DFT results

- V_O + 1H defect complex in low-density a-InGaZnO4, ρ = 4.75 g cm⁻³, charge state -1, H bonded to Ga (1.62 Å) and In (1.91 Å), closest O 2.76 Å away from H: r²SCAN (remark: a learned potential made the glass; this method's wavenumbers just missed their lab check) ω_max of H (harmonic) 1876 cm⁻¹, Bader net charge on hydrogen -0.44 e